compound	system	functional	remark	result
AlN(0001), with three F for every four top Al atoms	C atom (bonded to 2 H, C and Zn, and to Al of the surface; C-C 1.57 Å, C-Zn 1.96 Å, C-surface Al 2.20 Å) of intact adsorbed ZnEt2, coverage 1.00 per nm²	r2SCAN+rVV10	the slab has an unscreened polarization field; at best metastable, as a reacted form is lower; a bond of the surface opens	C-H bond length (min) 1.09 Å; maximum C–H bond length 1.10 Å; vertical position with respect to the top non-H surface atom prior to adsorption 0.4 Å
aminated m-HfO$_2$(001) with 3.8 bridging NH$_2$/nm² and 3.8 bridging OH/nm²	C atom (bonded to 2 H, O and C) of intact adsorbed EtOH, adsorbate coverage of 0.95 per nm²	r2SCAN+rVV10	the surface is metastable, as it has a lower form	C-H bond length (min) 1.09 Å; maximum C–H bond length 1.10 Å; carbon–oxygen bond length 1.43 Å; C–C bond length 1.51 Å; vertical position with respect to the top non-H surface atom prior to adsorption 2.1 Å